Calculated properties

r²SCAN run on Cr3VAl4 (space group P4/mmm) finished: reflectance at 589 nm = 50.93 %, refractive index at 589 nm = 3.710, extinction coefficient at 589 nm = 2.839, refractive index at 193 nm = 2.449, extinction coefficient at 193 nm = 2.006
GGA-PBEsol run on NiPt3Si8 (space group Pm-3m) finished: reflectance at 589 nm = 44.53 %, extinction coefficient at 193 nm = 2.255